| Formula | Symmetry | System | Theory | Result |
|---|---|---|---|---|
| Ge1 Si1 | F-43m | struck Ge lattice atom, [0.17 -1 0.01] recoil in a 144-atom cell at 0 K, 4-fold Si coordination, launched 48° from the vector to a bonded neighbour, initial line of flight passing 1.6 Å from the Si atom 4.3 Å ahead | r2SCAN molecular dynamics | farthest excursion of the struck atom (after a recoil of 6.91 eV) 1.66 Å; farthest excursion of the struck atom (after a recoil of 8.29 eV) 2.05 Å; farthest excursion of the struck atom (after a recoil of 9.95 eV) 2.68 Å; farthest excursion of the struck atom (after a recoil of 11.9 eV) 3.19 Å; farthest excursion of the struck atom (after a recoil of 14.3 eV) 3.55 Å; farthest excursion of the struck atom (after a recoil of 17.2 eV) 3.79 Å |
| SiO2 | - | recoiling Si atom, α-quartz structure, bonded to 4 O, 180-atom cell at 0 K, kicked along [-0.76 1 -0.24 0.7], 9° from pointing at a bonded neighbour, on a line that passes 0.2 Å from the O atom 1.6 Å ahead | r2SCAN molecular dynamics | farthest excursion of the struck atom (after a recoil of 11.9 eV) 0.67 Å; farthest excursion of the struck atom (after a recoil of 14.3 eV) 0.77 Å; farthest excursion of the struck atom (after a recoil of 17.2 eV) 0.85 Å; farthest excursion of the struck atom (after a recoil of 20.6 eV) 0.92 Å; farthest excursion of the struck atom (after a recoil of 24.8 eV) 0.92 Å; farthest excursion of the struck atom (after a recoil of 27.1 eV) 0.82 Å |
| HfO2 | - | recoiling O atom, monoclinic baddeleyite structure, axes a < b < c, β = 99°, bonded to 4 Hf, 192-atom cell at 0 K, kicked along [-1 0.34 0.28], 20° from pointing at a bonded neighbour, on a line that passes 0.7 Å from the Hf atom 2.0 Å ahead | r2SCAN molecular dynamics | farthest excursion of the struck atom (after a recoil of 11.9 eV) 0.85 Å; farthest excursion of the struck atom (after a recoil of 20.6 eV) 1.09 Å; farthest excursion of the struck atom (after a recoil of 24.8 eV) 1.40 Å |
| Si | Fd-3m | recoiling Si atom, bonded to 4 Si, 144-atom cell at 0 K, kicked along [-0.49 -1 -0.87], 56° from pointing at a bonded neighbour, on a line that passes 1.4 Å from the Si atom 3.6 Å ahead | r2SCAN molecular dynamics | farthest excursion of the struck atom (after a recoil of 18.8 eV) 5.51 Å; farthest excursion of the struck atom (after a recoil of 20.6 eV) 7.40 Å |
| Al1 N1 | P63mc | struck Al lattice atom, WZ, PKA coordinated by 4 N, 192 atoms, 0 K, recoil ≈3° off a bond axis and toward that neighbor, 3° to a PKA→bonded neighbor vector, 108° to c, impact parameter b = 0.1 Å for N 1.9 Å downrange | r2SCAN molecular dynamics | farthest excursion of the struck atom (after a recoil of 11.9 eV) 0.77 Å; farthest excursion of the struck atom (after a recoil of 14.3 eV) 0.83 Å; farthest excursion of the struck atom (after a recoil of 17.2 eV) 0.89 Å; farthest excursion of the struck atom (after a recoil of 18.8 eV) 0.92 Å; farthest excursion of the struck atom (after a recoil of 20.6 eV) 0.96 Å |
| C | Fd-3m | recoiling C atom, bonded to 4 C, 184-atom cell at 0 K, kicked along [-1 -0.52 -0.09], 43° from pointing at a bonded neighbour, on a line that passes 0.8 Å from the C atom 2.4 Å ahead | r2SCAN molecular dynamics | farthest excursion of the struck atom (after a recoil of 39.1 eV) 2.64 Å; farthest excursion of the struck atom (after a recoil of 42.8 eV) 3.41 Å |
| Al2 O3 | - | struck Al lattice atom, corundum phase, 190 atoms, 0 K, recoil atom 6-fold coordinated by O, initial velocity at ≈3° to [11-20] and 29° to the vector toward a coordinating atom, along a line passing 0.2 Å from the Al atom 4.8 Å in front | r2SCAN molecular dynamics | farthest excursion of the struck atom (after a recoil of 11.9 eV) 1.11 Å; farthest excursion of the struck atom (after a recoil of 17.2 eV) 1.70 Å; farthest excursion of the struck atom (after a recoil of 20.6 eV) 1.85 Å; farthest excursion of the struck atom (after a recoil of 24.8 eV) 1.98 Å; farthest excursion of the struck atom (after a recoil of 29.7 eV) 2.11 Å; farthest excursion of the struck atom (after a recoil of 35.7 eV) 2.24 Å |
| N4 Si3 | - | struck N lattice atom, beta-Si3N4 lattice, 182 atoms, 0 K, site with 3 Si nearest neighbours and on no triad axis, knock-on direction ca. 3° off [-1010], at 55° to an outgoing bond vector, extrapolating to pass 0.5 Å from an N site after 4.1 Å | r2SCAN molecular dynamics | farthest excursion of the struck atom (after a recoil of 11.9 eV) 1.76 Å; farthest excursion of the struck atom (after a recoil of 14.3 eV) 2.15 Å; farthest excursion of the struck atom (after a recoil of 15.7 eV) 2.86 Å; farthest excursion of the struck atom (after a recoil of 17.2 eV) 3.95 Å |